First-principles data

Sr2NbZrO6 (P4/mmm)
functional: SevenNet-l3i5 (machine-learned potential)
formation enthalpy: -3.0 eV atom⁻¹

SnRbCsF$_6$ (#164), P-3m1 order with 100% unlike pairs
functional: DFT-PBE
remark: doubtful: it includes the strain energy of another functional's geometry
formation enthalpy: -2.7 eV atom⁻¹

Ag3BrI2 (P-3m1)
functional: DFT-PBE
formation enthalpy: -0.3 eV atom⁻¹

In$_2$Fe$_6$Tb$_3$ (#229)
functional: DFT-PBE
formation enthalpy: 0.0 eV atom⁻¹

Sn2ScTaO6 (Pmm2)
functional: r2SCAN+rVV10
formation enthalpy: -2.6 eV atom⁻¹

MgGeNSb (P3m1)
functional: DFT-r2SCAN
formation enthalpy: -0.2 eV atom⁻¹

Pt3IrAl4 (R3)
functional: DFT-PBEsol
formation enthalpy: -1.0 eV atom⁻¹

Li$_4$CTe$_6$O (#189)
functional: DFT-r2SCAN
remark: doubtful: it includes the strain energy of another functional's geometry
formation enthalpy: -0.3 eV atom⁻¹